Task: estimate the r²SCAN on HSE06 geometries result for interstitial Ti in beta-Si3N4 (P63/m) (charge +2, spin 1, about S6 symmetry, nucleus: N with 3 Si at 1.77 to 1.78 Å and 1 Ti at 2.39 Å, 2.39 Å from the atom with the most spin, mean of 6 alike) (remark: in a test radical the isotropic part was over 25% off the all-electron value).
Answer: ¹⁴N isotropic hyperfine coupling constant -0.20 MHz and ¹⁴N dipolar HFCC A_dip (A∥ = A_iso + 2A_dip) -0.15 MHz